Simulation summary

Q: What does r2SCAN+SOC give for Pt substituting for Ge in Cr3Ge (Pm-3n) (1 in 8)?
A: The density of states within about 0.4 eV of the Fermi level is 0.751 states/eV per atom.